Crystal, Space group, Case, Theory, Softest optical mode frequency at q = 0 (negative if unstable) [1/cm]
Ba3Zr2SnO9, P4/mmm, -, rigid-ion Morse (force field), 79.83
ordered AlP₀.₅Sb₀.₅, P-4m2, -2.4% [100] uniaxial strain, PET-OMat-S (machine-learned potential), 94.01
ordered Ge₀.₇₅Si₀.₂₅, P3m1, shear strain of +1.8% between the [1-100] and [0001] directions, Tersoff (force field), 119.1
CuGaI₄, P2/m, -, PET-OMAD-S+D3(BJ) (machine-learned potential), 40.48
HfZrCN, P3m1, -, GGA-PBE, 156.5
TaMoPt₂, Pmm2, -, MACE-MPA-0 (machine-learned potential), 56.77
B2 RuAl, Pm-3m, -1.6% uniaxial strain along [001], GGA-PBE, 308.6
ordered Sn₀.₂₅Si₀.₂₅Ge₀.₅, P-4m2, -, GGA-PBE, 49.39